TiVO4 in Pmma, (100) surface, 3.8 Å film | r2SCAN+D3(BJ)-ATM | work function 4.95 eV
SrMg2Y in P4/mmm, (110) surface, 11.1 Å film | optB88-vdW | work function 2.28 eV
(10-10) Hf<sub>5</sub>In surface in P-62m, 14.1 Å film | r2SCAN | work function 3.18 eV
(101) Ru<sub>4</sub>NiAl<sub>5</sub> surface in P4/mmm, 11.7 Å film | PBEsol | work function 3.95 eV